Simulation summary

| Compound | Space group | Case | Functional | d(Mo–Mo) (most elongated Mo–Mo bond, tensile strain ε = 0%) [angstrom] | d(Mo–Mo) (most elongated Mo–Mo bond, tensile strain ε = 1%) [angstrom] | d(Mo–Mo) (most elongated Mo–Mo bond, tensile strain ε = 2.5%) [angstrom] | d(Mo–Mo) (most elongated Mo–Mo bond, tensile strain ε = 5%) [angstrom] | d(Mo–Mo) (most elongated Mo–Mo bond, tensile strain ε = 7.5%) [angstrom] | d(Mo–Mo) (most elongated Mo–Mo bond, tensile strain ε = 10%) [angstrom] |
|---|---|---|---|---|---|---|---|---|---|
| Mo | Im-3m | ordered Re-for-Mo substitution (1 per 16 Mo sites), neutral Mo<sub>15</sub>Re supercell, space group Pm-3m, uniaxial tension along [100], transverse stresses relaxed | r2SCAN meta-GGA | 3.148 | 3.180 | 3.229 | 3.310 | 3.393 | 3.476 |